First-principles data

amorphous Si3N4 with NH2 and NH surface densities of 4.3 and 4.3 nm⁻², respectively, surface N atom (bonded to 2 Si, and to O of the adsorbate; 1.7 Å below the adsorbate-free surface's top heavy atom) beside intact adsorbed RuO4, surface coverage 0.86 nm⁻² / PBEsol ΔSCF on r2SCAN+rVV10 geometries (remark: its lab check passed, but had no case like this; one small patch, and a learned potential made the glass; the surface is metastable, as it has a lower form; a bond of the surface opens) / N 1s XPS binding energy referred to the vacuum level of the surface before adsorption and calibrated to a single measured peak: 402.88 eV / N 1s BE shift from the substrate signal: 1.71 eV
a-SiO2 (4.1 OH/nm²), N atom (in C8H25MoN4; bonded to 2 C and Mo; one of 3 alike) of reacted Mo(NMe2)4 (turned into C8H25MoN4 (with H from the slab, on O)), surface coverage 0.69 nm⁻² / r2SCAN ΔSCF on r2SCAN+rVV10 geometries (remark: its lab check passed, but had no case like this; one small patch, and a learned potential made the glass; the surface is metastable, as it has a lower form; other products may be lower) / N 1s XPS binding energy referred to the vacuum level of the surface before adsorption and calibrated to a single measured peak: 402.97 eV